Calculated properties

According to PBE+D3(BJ), 3R-MoS2 (-2% biaxial strain in the (0001) plane) has a total (electronic + ionic) dielectric constant of 13. When unstrained MoS2 (2H, P63/mmc) is measured, the static permittivity is 6.28 (single crystal, along c, 298 K, derived from single-oscillator fit, infrared reflectance). At the WC level, HfGeO4 in R-3m (on the lattice of HfZrO4) shows a calculated Eg (direct) of 1.519 eV. At the PBE level, CsYAg8 in C2/m shows a density of 6.393 g/cc, an average nearest-neighbor distance ⟨dNN⟩ of 2.925 Å, an a of 13.81 Å, a b-axis lattice constant of 4.704 Å, a lattice parameter c of 9.078 Å and a cell angle beta (conventional cell) of 107.1 degrees. According to r2SCAN, gamma-TiH in P42/mmc (remark: without LO-TO splitting) has a highest optical phonon frequency at Γ of 1437 cm-1. At the PBE level, Al2CuCo in P4/mmm (+1.5% uniaxial strain along [001]) shows a net spin moment of 0.1 μ_B/atom. According to WC, Pb6SnS7 in R-3m (at 4.5 GPa) has a calculated band gap Eg of 0.0 eV. According to GFN1-xTB (tight binding), Co3IrSi4 in R3 (-3% biaxial strain in the (0001) plane, other dimensions held) has an energy relative to the unstrained structure of 31.22 meV/atom and an average in-plane stress (σxx + σyy)/2 (tensile > 0) of -14.69 GPa. At the PBE level, NiFeB2 in I-4m2 (-3.6% biaxial strain in the (001) plane) shows an a of 2.848 Å, a lattice parameter c of 15.26 Å, a density of 7.310 g/cc, an average nearest-neighbor distance ⟨dNN⟩ of 1.935 Å, a shortest Ni–neighbor distance in the first coordination shell of 2.106 Å and a longest Ni bond length in the first coordination shell of 2.205 Å. According to PBEsol, BaCaHfZrO6 in Pmmm (on the lattice of BaPbHfZrO6) (remark: doubtful) has a hole effective mass (harmonic mean over directions) of 1.242 m₀. At the PBEsol level, CoPt2Ni in P3m1 shows an a of 2.664 Å, a lattice parameter c of 8.519 Å, a density of 16.11 g/cc, an average nearest-neighbor distance ⟨dNN⟩ of 2.507 Å, a shortest Pt–neighbor distance in the first coordination shell of 2.596 Å and a longest Pt bond length in the first coordination shell of 2.896 Å. At the GFN1-xTB (tight binding) level, W2SSe3 in P3m1 (+0.75% biaxial strain in the (0001) plane) shows an energy relative to the unstrained structure of 1.346 meV/atom and an average in-plane stress (σxx + σyy)/2 (tensile > 0) of 1.545 GPa. According to PBEsol, LuScSi2O7 in C2 (+1.2% biaxial strain in the (100) plane) has an a of 6.562 Å, a b-axis lattice constant of 8.733 Å, a lattice parameter c of 4.757 Å, a density of 4.845 g/cc, an average nearest-neighbor distance ⟨dNN⟩ of 1.730 Å and a shortest Sc–neighbor distance in the first coordination shell of 2.104 Å. According to MACE-MPA-0 (machine-learned potential), Y3Al2GaO9 in P-3m1 has a volume of 11 Å³/atom. According to PBEsol, KSbCrO3 in Imm2 has a net spin moment of 0.5 μ_B/atom. At the PET-OMat-S (machine-learned potential) level, defect chalcopyrite HgGa2S4 in I-4 shows an elastic stiffness coefficient c44 of 29.86 GPa, a νH of 0.252, a longitudinal acoustic velocity (polycrystalline average) of 3.740 km/s, a speed of sound (shear waves, polycrystal) of 2.154 km/s and a θD from the mean sound velocity of 247.9 K. At the PBEsol level, TmSb in P63/mmc shows an average Fermi velocity of 0.680 10⁵ m/s, a spin polarization near the Fermi level of -86.04 % and a largest on-site spin moment of 1.440 μ_B.